Crystal	Symmetry	Case	Method	Remark	Result
3C-carborundum	F-43m	nearest-neighbor O_C–Va_Si pair, 3C polytype, charge -1, spin 1/2, about Cs symmetry, nucleus: Si with 4 C at 1.83 to 1.91 Å, 1.83 Å from the atom with the most spin	PBEsol on HSE06 geometries	not a gapped ground state in this method	∫(ρ↑ − ρ↓) dV over the atom's Voronoi cell 0.007 electrons
elemental silicon	-	nearest-neighbor Zn_Si–Cu_i pair, charge 0, spin 1/2, about Cs symmetry, nucleus: Si with 4 Si at 2.35 to 2.36 Å, 3.81 Å from the atom with the most spin, mean of 2 alike	r²SCAN on HSE06 geometries	-	∫(ρ↑ − ρ↓) dV over the atom's Voronoi cell 0.016 electrons
monoclinic HfO2	P21/c	B on Hf's site, charge 0, spin 1/2, about C1 symmetry, nucleus: Hf with 7 O at 2.03 to 2.23 Å, 2.23 Å from the atom with the most spin	HSE06	-	∫(ρ↑ − ρ↓) dV over the atom's Voronoi cell -0.006 electrons; p-orbital spin population in the atom's PAW sphere -0.001 electrons; d-projected spin magnetization within the atom's PAW sphere -0.005 electrons